{"formula": "FeSi-type OsSi", "sg": "P213", "case": "(001)-oriented surface, 9.5 Å film", "xc": "r2SCAN", "remark": "doubtful: it includes the strain energy of another functional's geometry", "surface energy per unit area [J/m2]": 2.94}